First-principles data

- bare monoclinic HfO2(-111), reaction Ta(NMe2)5 → Ta(NMe2)4* + NMe2* (dissociative adsorption), 1.31 nm² cell: r²SCAN+rVV10 formed Ta-O bond length in the final state (FS) 1.98 Å, formed N-Hf bond length in the final state (FS) 2.10 Å
- SiO2(101) (α-cristobalite, 4.9 single silanols/nm²), reaction O-TaCl3(OH)* + H2O → O-TaCl2(OH)2* + HCl (co-reactant's ligand exchange; following O-H* + TaCl5 → O-TaCl4* + HCl and then O-TaCl4* + H2O → O-TaCl3(OH)* + HCl; the grafted Ta is bonded to one O and one OH of the surface), calculated in a cell of 1.63 square nanometers: r²SCAN+rVV10 equilibrium length of the product's newly created Ta-O bond 1.97 Å, equilibrium length of the product's newly created H-O bond 0.97 Å